Simulation summary

r2SCAN on r2SCAN+rVV10 geometries predicts that a C atom (in C8H11O2Si; bonded to 3 H and O; one of 2 alike) of reacted SiPh(OMe)3 (split into C8H11O2Si (on O) and CH3O (on Si)) on dried a-SiO2 slab with a free OH coverage of 1.4 nm⁻² and strained Si exposed at the surface (0.69 nm⁻² coverage) (remark: one small patch, and a learned potential made the glass; the surface is metastable, as it has a lower form; other products may be lower) has a ground-state Bader charge of C of 0.48 e, a Q_Bader of C (final state, incl. core-hole charge) of -0.58 e, a core-hole-induced increase in the adsorbate's Bader electron count (overestimates CT) of 0.07 and a spread of the C 1s initial-state shifts across like atoms (highest minus lowest) of 0.11 eV.